HgF2 (space group Fm-3m), at 2.5 GPa by GLLB-SC => me* 0.39 m_0